Calculated properties

Q: What does HSE give for a (101)-oriented SbPO₄ surface [P2₁/m] (O-terminated, with O and P beneath, from the bulk band edges)?
A: The valence band maximum below the vacuum level is 8.33 eV.

Task: estimate the HSE result for Sr on Ag's site in YAgSe2 [P212121].
Answer: ε(0/+) − Ev 2.01 eV and Ec − ε(0/+) 0.05 eV

Task: estimate the r2SCAN+rVV10 with HSE06 band edges result for Ge_N in Ba₂GaGeN [P2₁/m].
Answer: number of unpaired spins in charge state +1 0.00, number of unpaired spins in charge state 0 1 and number of unpaired spins in charge state -1 0.00

Task: estimate the HSE result for a (111̄)-oriented surface of Ni₃Mo₂O₈(TeO₃) [C2/m] (O-terminated, with NiO, O and NiO₂ beneath, from the bulk band edges).
Answer: valence band maximum below the vacuum level 7.57 eV

Q: What does r²SCAN give for a (101)-oriented AgNb₃O₈ surface [Ibam] (terminated by a half-occupied layer of O, with 2 O beneath, from the bulk band edges)?
A: The electron affinity χ is 5.05 eV.

Task: estimate the r²SCAN result for a (011̄2)-oriented Mo₆Fe₇ mu phase surface (Mo₂Fe₂-terminated, with Fe, Mo, Fe, Mo, Fe, Mo₂Fe₂ and MoFe₂ beneath).
Answer: electron work function 4.44 eV

Task: estimate the r²SCAN result for neutral V_Sn in half-Heusler MnAuSn (in the tin-rich limit).
Answer: unrelaxed formation energy E_f 2.45 eV and variation of the total magnetic moment 0.9 μ_B

Task: estimate the r2SCAN+rVV10 result for a random solid solution of Mg₀.₂₅Mn₀.₇₅Se [P6₃mc].
Answer: atomic volume 25.1 A^3/atom

Task: estimate the r²SCAN result for a dilute Ga impurity in MnCoGe [Pnma] (remark: it replaces Ge).
Answer: dissolution enthalpy under solute-saturated conditions 0.42 eV and volume change -0.7 Å³ per solute atom

Q: What does r²SCAN give for a (110)-oriented Ga₂SiSe surface [I4̄2d] (Ga-terminated, with SiSe beneath)?
A: The Ga surface-atom displacement along the outward normal, referenced to the slab center is -0.53 Å.

Q: What does DD-RSH-CAM give for V_P in Cd₂GeP₄ [Pnma] (4c site (0.1, 0.25, 0.96))?
A: The ε(0/+) − Ev is 0.65 eV, the Ec − ε(0/+) is 0.61 eV, the ε(-/0) − Ev is 0.69 eV, the Ec − ε(-/0) is 0.57 eV, the ε(2-/-) − Ev is 1.07 eV and the Ec − ε(2-/-) is 0.19 eV.

Task: estimate the r²SCAN result for Ca on Zr's site next to Sc on Zr's site in monoclinic ZrO2 [P21/c] (remark: the host may rearrange around Ca_Zr–Sc_Zr(0); the host may rearrange around Ca_Zr–Sc_Zr(-1)).
Answer: ε(-/0) − Ev 0.33 eV

Task: estimate the r²SCAN result for a (101̄4)-oriented Cu₃Cr₈SnS₁₆ surface [R3m] (terminated by a half-occupied layer of Cr₄S₈, with 2 Cu, Cr₄S₈ and CuSn beneath).
Answer: electron work function 5.61 eV

Task: estimate the r2SCAN with HSE06 band edges result for F_O in stillwellite-type LaSiBO₅ [P3₁] (3a position (0.55, 0.4, 0.67), optimal growth conditions for forming this defect) (remark: further charges may be stable).
Answer: formation energy (EF = Eg/2) 0.67 eV

Q: What does r2SCAN+U give for the (10-10) surface of Zn4CoO5 [P3m1] (ending in Zn3Co2O5 over Zn5O5 and, on the other side, ending in Zn5O5 over Zn3Co2O5)?
A: The average surface energy is 1.14 J/m^2, the energy of filled surface states above the top of the valence band is 0.43 eV and the azimuthally averaged mean surface stress (tensile > 0) is -1.3 N/m.

Task: estimate the r²SCAN result for a (010)-oriented Ta₅B₆ surface [Cmmm] (B-terminated, with Ta, Ta, B and B beneath).
Answer: surface energy per unit area 3.26 J/m^2